{"formula": "interstitial oxygen near the interface between amorphous HfO2 and the underlying amorphous In2O3", "case": "2.4 Å into the amorphous HfO2 layer from interface #1, charge-+2 geometry bonded to 1 Hf + 2 O, charge--2 geometry bonded to 2 Hf + 2 In", "xc": "DFT (r2SCAN)", "remark": "one site in one model; shallow levels aren't counted; the defect moves or rebonds away from this site", "stable charge state at the VBM of amorphous In2O3 [e]": 1, "stable defect charge for the Fermi level at the bottom of the conduction band of amorphous In2O3 [e]": -2}